First-principles data

## decomposition of SiHCl3* to SiHCl2* + Cl* on Ni/Si-terminated NiSi(111) preloaded with 6.9 Cl/nm², surface cell area 1.16 nm²
rev-vdW-DF2 results
remark: this method missed its lab check on clean surfaces' barriers; the layer rearranges into a higher form than its reference, and a lower one may exist
activation energy from the adsorbed reactant: 1.97 eV
Ea of the reverse step, with the products adsorbed apart as the reference: 1.69 eV
transition-state energy referenced to the vapour-phase reactant: 1.59 eV

## reaction Ni(tmeda)Cl2* → Ni(tmeda)Cl* + Cl* on Al/Ni-terminated NiAl(110) precovered with 5.5 C2H5 per nm², 1.64 nm² cell, tmeda: tetramethylethylenediamine
RPBE//rev-vdW-DF2 results
remark: the layer has a lower arrangement that the search missed; the saddle has no imaginary mode on a rigid slab; the layer rearranges into a higher form than its reference, and a lower one may exist; the search may have missed a lower arrangement of the layer; may be bound too weakly, as this method favours another spin; the reactant is unbound in this method, so this means little
activation energy from the adsorbed reactant: 0.17 eV

## reaction Mo((CH3)3CN)2(N(CH3)2)* → Mo((CH3)3CN)(N(CH3)2)* + (CH3)3CN* on Mo/Si-terminated tetragonal MoSi2(110)
rev-vdW-DF2 results
remark: this method missed its lab check; the saddle has no imaginary mode on a rigid slab
activation energy from the adsorbed reactant: 0.69 eV

## reaction Al(C2H5)3* → Al(C2H5)2* + C2H5* on Al-terminated RuAl(100) precovered with 2.5 Me-amd per nm², 1.61 nm² cell, Me-amd: N,N'-dimethylacetamidinate
r2SCAN+rVV10//rev-vdW-DF2 results
remark: the same calculation in rev-vdW-DF2 missed its lab check on clean surfaces' barriers; the layer rearranges into a higher form than its reference, and a lower one may exist
activation energy from the adsorbed reactant: 1.04 eV
transition-state energy referenced to the vapour-phase reactant: -0.24 eV

## reaction NH2* → NH* + H* on Mo(321) precovered with 14.4 NH per nm², surface cell area 1.11 nm²
optB88-vdW//rev-vdW-DF2 results
remark: the same calculation in rev-vdW-DF2 missed its lab check on clean surfaces' barriers; the barrier may be too high, as the path starts above the reactants' lowest state; the layer rearranges into a higher form than its reference, and a lower one may exist; the search may have missed a lower arrangement of the layer
activation energy from the adsorbed reactant: 1.78 eV
Ea of the reverse step, with the products adsorbed apart as the reference: 1.65 eV
change in transition-state energy from the clean surface, with both energies relative to the gas: 1.08 eV

## cyclo[CCHCH(O)CHCH]* → cyclo[CCHCHCHCH]* + O* on Pt(111)
r2SCAN+rVV10//rev-vdW-DF2 results
remark: the same calculation in rev-vdW-DF2 missed its lab check
activation energy from the adsorbed reactant: 1.13 eV

## cleavage of adsorbed N2H4 into 2 surface-bound NH2 fragments on the (10-15) surface of ruthenium already carrying 1.8 acetylacetonate groups per square nanometer, 1.69 nm² cell, acac: acetylacetonate
RPBE//rev-vdW-DF2 results
activation energy from the adsorbed reactant: 0.38 eV
Ea of the reverse step, with the products adsorbed apart as the reference: 2.16 eV

## SiFN(CH3)2* → N(CH3)2* + SiF* on the Si-terminated ZrSi2(021) surface (c < a < b)
r2SCAN+rVV10//rev-vdW-DF2 results
remark: the same calculation in rev-vdW-DF2 missed its lab check
activation energy from the adsorbed reactant: 0.66 eV